Crystal, Symmetry, System, Functional, Remark, Result
Fe3V, No. 221, -, MACE-MPA-0 (machine-learned potential), without LO-TO splitting, highest Γ-point phonon frequency 195 cm⁻¹
In2Se, Fmm2, at 3 GPa, HSE06, -, N(E) within ~0.2 eV of EF 0.254 states/eV per atom; average Fermi velocity 10.53 10⁵ m/s